First-principles data

Task: estimate the LDA result for ZrMo₂ Laves phase.
Answer: near-Fermi-level density of states (DOS, window half-width ≈ 0.4 eV) 0.650 states/eV per atom

Task: estimate the LDA result for Al2 Ni1 (Immm).
Answer: near-Fermi-level density of states (DOS, window half-width ≈ 0.2 eV) 0.262 states/eV per atom and average Fermi velocity 7.710 10⁵ m/s